Task: estimate the GGA-PBE result for Fe₆AlPN₂ in I4̄2m.
Answer: cell volume per atom 10.2 Å³ per atom

Q: What does RPBE give for Cu₂CdSiSe₄ in I4̄ (-1.2% (001) biaxial strain)?
A: The computed energy gap is 0.77 eV.

Task: estimate the WC result for a 2D sheet of GeIn₂Te₄ (+1.5% in-plane biaxial strain).
Answer: near-Fermi-level density of states (DOS, window half-width ≈ 0.2 eV) 0.220 states/eV per atom

Task: estimate the GGA-PBE result for Pd2Pt3 in R-3m.
Answer: near-Fermi-level density of states (DOS, window half-width ≈ 0.2 eV) 1.905 states/eV per atom

Task: estimate the MS2 result for FeIrMn2 in Fm-3m (+1% uniaxial strain along [001]).
Answer: near-Fermi-level density of states (DOS, window half-width ≈ 0.2 eV) 0.599 states/eV per atom, Fermi-surface average of v_F 3.852 10⁵ m/s, spin polarization ratio near the Fermi energy 83.90 % and highest spin moment of any atom 3.248 Bohr magnetons

Task: estimate the B3LYP result for stannite-type Cu₂HgSnSe₄.
Answer: computed energy gap 0.56 eV
In the lab, it shows a band gap of 0.17 eV (stannite, 300 K, direct).

Task: estimate the PET-OMat-S (machine-learned potential) result for InGa3N3Sb in Pmm2 (remark: without LO-TO splitting).
Answer: highest phonon wavenumber at q = 0 (without LO–TO splitting) 585 cm⁻¹

Task: estimate the GGA-PBEsol result for In₂GeSiO₇ in Cm (+1.5% strain along [100], no Poisson relaxation) (remark: doubtful).
Answer: hole conductivity effective mass (directional harmonic mean) 1.581 m0

Task: estimate the GGA-PBEsol result for TiSiC2 in P3m1 (+1% biaxial strain in the (0001) plane).
Answer: effective mass of electrons 0.87 m0

Task: estimate the PET-OMAD-S (machine-learned potential) result for GaAl₂PAs₂ in I4̄m2 (remark: without LO-TO splitting).
Answer: highest phonon wavenumber at q = 0 (without LO–TO splitting) 410 cm⁻¹

Task: estimate the GGA-PBE result for InGa₂As₂Sb in P3m1 (+4.5% (0001) biaxial strain) (remark: doubtful).
Answer: near-Fermi-level density of states (DOS, window half-width ≈ 0.2 eV) 0.039 states/eV per atom

Task: estimate the GGA-PBEsol result for HfMoCN in Pm ((001) in-plane biaxial strain of +1.5%, no out-of-plane cell relaxation).
Answer: average nearest-neighbor distance 2.096 angstrom, minimum distance from Hf to its nearest neighbors 2.100 angstrom and longest Hf bond length in the first coordination shell 2.306 angstrom

Task: estimate the GGA-PBE result for HfZr2TiO8 in Cmmm (-3% biaxial strain in the (001) plane).
Answer: computed lowest direct band-gap energy E_dir 2.560 eV

Task: estimate the r2SCAN+rVV10+SOC result for PbGe₄Si₇ in Cm.
Answer: computed energy gap 0.00 eV

Q: What does PET-OMAD-S (machine-learned potential) give for Ti₂Al₃C₄ in P6₃/mmc?
A: The elastic constant C44 is 160.0 GPa, the isotropic Poisson ratio (VRH) is 0.211, the longitudinal sound velocity v_l (polycrystalline) is 9.963 km/s, the transverse sound velocity v_t of the polycrystalline aggregate is 6.028 km/s and the Debye temperature from elastic wave velocities is 901.1 K.

Q: What does DFT-LDA give for Cu₃Sn in P6₃/mmc (remark: doubtful: the k-mesh, or the interpolation on it, may be too coarse; without LO-TO splitting)?
A: The highest phonon wavenumber at q = 0 (without LO–TO splitting) is 232 cm⁻¹.

Q: What does PBE+D3(BJ) give for TaMoN₂Br₂ in P6̄m2?
A: The density is 8.555 g cm⁻³, the average nearest-neighbor distance is 2.363 angstrom, the a is 3.086 angstrom, the cell parameter along the c axis is 10.94 angstrom and the average Ta-site bond length (6 nearest neighbors) is 2.624 angstrom.

Q: What does GGA-PBE give for CaTe₂ in Pa3̄?
A: The cell volume per atom is 36.6 Å³ per atom.

Q: What does HSE06@PBE give for HfSSe in P3m1 (+3% [0001]/[11̄00] shear strain)?
A: The computed lowest direct band-gap energy E_dir is 2.515 eV.

Task: estimate the MACE-MPA-0 (machine-learned potential) result for MgZn₆O₇ in Imm2 (+1% (001) biaxial strain).
Answer: cell volume per atom 12.4 Å³ per atom

Q: What does GGA-PBEsol give for LaAgV₂O₆ in P4/mmm (external pressure of 8 GPa)?
A: The total magnetic moment per atom is 0.10 Bohr magnetons per atom.

Q: What does rev-vdW-DF2 give for TiVCSi in R3m (at 6 GPa)?
A: The near-Fermi-level density of states (DOS, window half-width ≈ 0.2 eV) is 0.786 states/eV per atom and the Fermi-surface average of v_F is 2.832 10⁵ m/s.

Task: estimate the DFT-LDA result for HfTa2C3 in Immm (remark: without LO-TO splitting).
Answer: highest phonon wavenumber at q = 0 (without LO–TO splitting) 663 cm⁻¹

Task: estimate the SevenNet-l3i5 (machine-learned potential) result for γ-TaNO.
Answer: formation energy per atom -1.92 eV atom⁻¹